DFT results

Q: What does r2SCAN give for Pb3Ge7C2 (#8)?
A: The density of electronic states g(E) within roughly 0.4 eV on either side of the Fermi level is 0.316 states/eV per atom.

Task: estimate the r2SCAN result for TiAl2NbCo8 (#160) (remark: doubtful).
Answer: density of electronic states g(E) within roughly 0.4 eV on either side of the Fermi level 0.972 states/eV per atom, spin polarization ratio near the Fermi energy -30.74 % and maximum local spin moment 1.681 Bohr magnetons